compound; space group; system; functional; adsorption energy of whole H2 in r2SCAN [eV]
Th5Be4Ga2Ge2Si3; #63; (010) surface plane; r2SCAN; -0.14
ScAl19As20; #81; (310) surface plane; r2SCAN; -0.24
La2ThTe3; #71; (130) surface plane; r2SCAN; -0.16
ScTiN2; #166; (10-14) surface plane; r2SCAN; -0.11
Chevrel-phase UMo6S8; -; (11-20) surface plane; r2SCAN; -0.35
Ba2TaN3; #15; (010) surface plane; r2SCAN; -0.13
ZnNi2O3(O2); #12; (20-1) surface plane; r2SCAN; -0.06
Sc4SeS4; #20; (110) surface plane; r2SCAN; -0.24
Rh2BiSb; #11; (001) surface plane; r2SCAN; -0.20
PaSnGe; #63; (021) surface plane; r2SCAN; -0.23